Simulation summary

1. monolayer HfNCl stacked on monolayer CdI2: r²SCAN+rVV10 with HSE06 band edges (remark: this method failed a lab check: barrier for holes) valence band lineup (CdI2 measured from HfNCl) 0.827 eV